According to SCAN, SrCrO2 in P4/mmm (+2% biaxial strain in the (100) plane) has a net spin moment of 0.00 μB per atom. According to SOGGA, C22H10Cl4N2 in P-1 (remark: doubtful) has a reciprocal of the direction-averaged inverse hole effective mass of 2.942 mₑ. At the HSE03 level, NpSbTe in P4/nmm shows a maximum local spin moment of 3.853 Bohr magnetons. According to GW (G0W0 from HSE06), BaSrZn4O6 in C2/m has a calculated minimum direct band gap of 3.397 eV.